Simulation summary

At the r2SCAN+rVV10 level, O(N) (site 1 of 5) in Hf7ZrC3N5 (P3m1) (20% O) shows a D(E) averaged from about 0.4 eV below to about 0.4 eV above EF of 0.251 states/eV per atom.
At the DFT (r2SCAN) level, the ZrMo2B4(100) surface (Immm) (7.8 Å film) shows a surface energy σ of 3.12 J m⁻².
At the DFT (PBEsol) level, the LuMoO4Cl(010) surface (P-1) (11.9 Å film) shows a surface energy σ of 0.43 J m⁻².
According to r2SCAN-L, SrPd2Au4 (I4/mmm) has a D(E) averaged from about 0.2 eV below to about 0.2 eV above EF of 0.340 states/eV per atom.
At the DFT (PBEsol) level, Cd4Al3GaBi4Te4 (R3m) shows a ΔEf of -0.15 eV atom⁻¹.
At the HISS level, the SrCa2Au3(110) surface (P4/mmm) (7.7 Å film) shows a calculated VBM–CBM gap of 0.00 eV.
According to DFT (PBEsol), the ScTiCo2(110) surface (Fm-3m) (4.3 Å film) has a D(E) averaged from about 0.2 eV below to about 0.2 eV above EF of 1.010 states/eV per atom and a max. atomic spin moment ms of 0.000 Bohr magnetons.
At the hybrid DFT (HSE06) level, the (110) surface of CdHgS2 (I-42d) (4.1 Å film) shows a mean distance to the closest neighbouring atom of 2.458 angstrom, a slab thickness between the outermost nuclei of 2.424 angstrom and a shortest nearest-neighbor distance of 2.452 angstrom.
According to DFT (PBEsol), the KFeMo2O8(10-10) surface (P-3m1) (9.8 Å film) has a surface energy σ of 1.60 J m⁻².
According to hybrid DFT (HSE06), NaCuTiF6 (P312) has a ΔEf of -2.92 eV atom⁻¹.
At the DD-PBE0 level, TlCuPSe3 (P21/c) shows a calculated max. energy gap near EF of 2.305 eV and a calculated HOMO-LUMO energy gap ΔEHL of 2.305 eV.
According to DFT (PBEsol), Ge(Al) (next to 2 Al, 4 B and 8 Ru) in Ru4Al3B2 (P4/mmm) (1 in 12) has an energy of substitution of 2.16 eV.